Computed values

crystal, space group, method, result
K4IrO5, P-1, DFT-r2SCAN, site magnetic moment (max.) 1.08 μ_B; net magnetization 0.00 T; energetic preference for ferromagnetism over the lowest-lying alternative ordering -37 meV per magnetic atom
Ca3Fe2O5Br2, I4/mmm, r²SCAN+rVV10, site magnetic moment (max.) 3.58 μ_B; net magnetization 0.00 T; energetic preference for ferromagnetism over the lowest-lying alternative ordering -376 meV per magnetic atom
MnZnGa, P4/nmm, DFT-r2SCAN, site magnetic moment (max.) 3.48 μ_B; net magnetization 0.00 T; absolute spin polarisation at the Fermi level 0.0 %; energetic preference for ferromagnetism over the lowest-lying alternative ordering -26.5 meV per magnetic atom
Ni3Mn2TiO8, Cm, r²SCAN+U, site magnetic moment (max.) 3.29 μ_B; net magnetization 0.17 T; energetic preference for ferromagnetism over the lowest-lying alternative ordering -37 meV per magnetic atom